Simulation summary

When Ru2ZnAl3 (space group P4/mmm) is calculated with DFT-r2SCAN, the mean Bader charge on ruthenium atoms is -2.42 e, the mean Bader charge on zinc atoms is -0.56 e and the mean Bader charge on aluminum atoms is 1.80 e.

When Sc6Ga2Sn (space group Immm) is calculated with DFT-r2SCAN, the mean Bader charge on scandium atoms is 1.12 e, the mean Bader charge on gallium atoms is -2.17 e and the mean Bader charge on tin atoms is -2.39 e.

We ran DFT-r2SCAN on K2AgCl2F2 (space group Cmce) and found that its mean Bader charge on potassium atoms is 0.88 e, its mean Bader charge on silver atoms is 1.06 e, its mean Bader charge on chlorine atoms is -0.67 e and its mean Bader charge on fluorine atoms is -0.74 e.

We ran DFT-r2SCAN on Sc6Fe2Ga (space group Immm) and found that its mean Bader charge on scandium atoms is 1.14 e, its mean Bader charge on iron atoms is -2.20 e and its mean Bader charge on gallium atoms is -2.44 e.

When La3AcO4Cl4 (space group Pmm2) is calculated with DFT-r2SCAN, the mean Bader charge on lanthanum atoms is 2.13 e, the mean Bader charge on actinium atoms is 2.26 e, the mean Bader charge on oxygen atoms is -1.36 e and the mean Bader charge on chlorine atoms is -0.80 e.

We ran r2SCAN+rVV10 on Cu2GeTe2Se (space group Cmc2_1) and found that its mean Bader charge on copper atoms is 0.26 e, its mean Bader charge on germanium atoms is 0.62 e, its mean Bader charge on tellurium atoms is -0.28 e and its mean Bader charge on selenium atoms is -0.56 e.

We ran DFT-r2SCAN on Y2AuGa7 (space group P4mm) and found that its mean Bader charge on yttrium atoms is 1.70 e, its mean Bader charge on gold atoms is -1.47 e and its mean Bader charge on gallium atoms is -0.28 e.

We ran DFT-r2SCAN on YbB2O4Cl (space group P-1) and found that its mean Bader charge on ytterbium atoms is 2.22 e, its mean Bader charge on boron atoms is 2.43 e, its mean Bader charge on oxygen atoms is -1.60 e and its mean Bader charge on chlorine atoms is -0.70 e.

When Rb3NaF4 (space group I4/mmm) is calculated with DFT-r2SCAN, the mean Bader charge on rubidium atoms is 0.88 e, the mean Bader charge on sodium atoms is 0.91 e and the mean Bader charge on fluorine atoms is -0.89 e.

We ran r2SCAN+rVV10 on K2CdGeTe4 (space group I-42m) and found that its mean Bader charge on potassium atoms is 0.79 e, its mean Bader charge on cadmium atoms is 0.60 e, its mean Bader charge on germanium atoms is 0.46 e and its mean Bader charge on tellurium atoms is -0.66 e.

We ran DFT-r2SCAN on CaY2Ag2 (space group P4/mbm) and found that its mean Bader charge on calcium atoms is 1.20 e, its mean Bader charge on yttrium atoms is 1.41 e and its mean Bader charge on silver atoms is -2.01 e.

We ran DFT-r2SCAN on Ca2Ni2Si (space group Immm) and found that its mean Bader charge on calcium atoms is 1.31 e, its mean Bader charge on nickel atoms is -1.00 e and its mean Bader charge on silicon atoms is -0.61 e.

When Heusler Pd2ZrIn is calculated with DFT-r2SCAN, the mean Bader charge on palladium atoms is -1.00 e, the mean Bader charge on zirconium atoms is 1.71 e and the mean Bader charge on indium atoms is 0.29 e.

We ran r2SCAN+rVV10 on BaLa5P6 (space group C2/m) and found that its mean Bader charge on barium atoms is 1.31 e, its mean Bader charge on lanthanum atoms is 1.71 e and its mean Bader charge on phosphorus atoms is -1.65 e.

When ZnCrAs2O7 (space group P2_1/c) is calculated with r2SCAN+U, the mean Bader charge on zinc atoms is 1.46 e, the mean Bader charge on chromium atoms is 1.54 e, the mean Bader charge on arsenic atoms is 2.86 e and the mean Bader charge on oxygen atoms is -1.25 e.

When Ca2ZnF6 (space group P2_1/c) is calculated with DFT-r2SCAN, the mean Bader charge on calcium atoms is 1.70 e, the mean Bader charge on zinc atoms is 1.48 e and the mean Bader charge on fluorine atoms is -0.81 e.

We ran DFT-r2SCAN on LiCaLaS3 (space group Pnma) and found that its mean Bader charge on lithium atoms is 0.86 e, its mean Bader charge on calcium atoms is 1.56 e, its mean Bader charge on lanthanum atoms is 1.91 e and its mean Bader charge on sulfur atoms is -1.44 e.

We ran DFT-r2SCAN on CaSi6N8 (space group Imm2) and found that its mean Bader charge on calcium atoms is 1.64 e, its mean Bader charge on silicon atoms is 2.93 e and its mean Bader charge on nitrogen atoms is -2.40 e.

When TaV3Te8 (space group R-3m) is calculated with r2SCAN+rVV10, the mean Bader charge on tantalum atoms is 1.40 e, the mean Bader charge on vanadium atoms is 1.13 e and the mean Bader charge on tellurium atoms is -0.60 e.

When Ti4NbTe8 (space group C2/m) is calculated with r2SCAN+rVV10, the mean Bader charge on titanium atoms is 1.43 e, the mean Bader charge on niobium atoms is 1.08 e and the mean Bader charge on tellurium atoms is -0.85 e.

When V6Ga2C (space group I4/mmm) is calculated with DFT-r2SCAN, the mean Bader charge on vanadium atoms is 0.63 e, the mean Bader charge on gallium atoms is -0.90 e and the mean Bader charge on carbon atoms is -1.97 e.

We ran r2SCAN+U on BiMnNbO5 (space group P-1) and found that its mean Bader charge on bismuth atoms is 1.92 e, its mean Bader charge on manganese atoms is 1.59 e, its mean Bader charge on niobium atoms is 2.69 e and its mean Bader charge on oxygen atoms is -1.24 e.

When Ca2Pt2ZnIn3 (space group Cm) is calculated with DFT-r2SCAN, the mean Bader charge on calcium atoms is 1.40 e, the mean Bader charge on platinum atoms is -1.56 e, the mean Bader charge on zinc atoms is 0.06 e and the mean Bader charge on indium atoms is 0.09 e.

We ran r2SCAN+U on copper sulfate (CuSO4) (space group P-1) and found that its mean Bader charge on copper atoms is 1.34 e, its mean Bader charge on sulfur atoms is 4.09 e and its mean Bader charge on oxygen atoms is -1.36 e.